First-principles data

| Compound | Space group | Case | Theory | Remark | Result |
|---|---|---|---|---|---|
| (001)-oriented orthorhombic PdTiP surface | Pnma, orthorhombic | 14.6 Å thick | HSE06 hybrid DFT | - | calculated band gap 0.00 eV |
| rhombohedral Zn3Hg2Se4Te | R3m, rhombohedral | neutral Zn-site vacancy (VZn) (next to 4 Se), calculated in a cell of 40 atoms | DFT-LDA | - | calculated E_gap (HOMO-LUMO) 0.000 eV |
| (101)-oriented tetragonal Al5NiRu4 surface | P4/mmm, tetragonal | 11.7 Å thick | DFT-LDA | - | electron work function 3.90 eV |
| orthorhombic GaZn3Hf2 | Pmm2, orthorhombic | Au-for-Zn substitution (AuZn) (next to 2 Ga and 1 Zn), site fraction 1/18 | r2SCAN meta-GGA | - | density of electronic states g(E) within roughly 0.4 eV on either side of the Fermi level 0.426 states/eV per atom |
| ScHfAu4 | C2/m | - | r2SCAN meta-GGA | - | calculated band gap 0.00 eV |
| rutile molybdenum dioxide | P42/mnm, tetragonal | - | r2SCAN meta-GGA | - | density of electronic states g(E) within roughly 0.2 eV on either side of the Fermi level 0.308 states/eV per atom |
| monoclinic NiMg4O5 | C2/m, monoclinic | Ga-for-Ni substitution (GaNi), site fraction 1/5 | MVS | - | M_tot per cell 7 Bohr magnetons; highest spin moment of any atom 1.541 Bohr magnetons |
| Au7Zn2Ga2 | Imm2 | (010) surface, 6.2 Å film | HSE06 hybrid DFT | doubtful: the k-mesh, or the interpolation on it, may be too coarse | electron work function 4.48 eV |
| (110)-oriented tetragonal Pt2ZrSr surface | P4/mmm, tetragonal | 9.6 Å thick | HSE06 hybrid DFT | doubtful: it includes the strain energy of another functional's geometry | surface formation energy 0.87 J m-2 |
| monoclinic GeNO2 | Pm, monoclinic | As-for-Ge substitution (AsGe) (site 2 of 2), site fraction 1/8 | rVV10 | - | length of lattice vector a 4.944 Å; lattice constant b 3.070 Å; lattice parameter c 8.092 Å; doped-site bond distance d_avg, averaged over the 4 nearest neighbours 1.860 Å; relative change in volume per atom 1.540 % |
| ScAgTe2O8 | Cmmm | (010) surface, 10.7 Å film | HLE16 | - | calculated lowest direct bandgap 0.538 eV |
| Zr2ScN3 | - | (10-10) film, around 11 Å thick, {211} surface in the parent cubic setting, substitutional O on the outermost N sites | DFT-LDA | - | density of electronic states g(E) within roughly 0.2 eV on either side of the Fermi level 0.366 states/eV per atom |
| rhombohedral Al2Co3Mo3 | R32, rhombohedral | - | EAM (force field) | without LO-TO splitting | maximum zone-center phonon frequency (no LO-TO splitting) 311 cm⁻¹ |
| triclinic Pt5LaSb | P-1, triclinic | neutral La-site vacancy (VLa) (20-fold site), calculated in a cell of 42 atoms | r2SCAN meta-GGA | - | density of electronic states g(E) within roughly 0.4 eV on either side of the Fermi level 0.595 states/eV per atom |
| (0001)-oriented hexagonal Pd3Pt3Mo surface | P63/m, hexagonal | 6.7 Å thick | r2SCAN meta-GGA | - | density of electronic states g(E) within roughly 0.2 eV on either side of the Fermi level 0.725 states/eV per atom |
| (110)-oriented monoclinic TaMg2N3 surface | C2/c, monoclinic | 14.9 Å thick | HSEsol | - | EA 2.02 eV |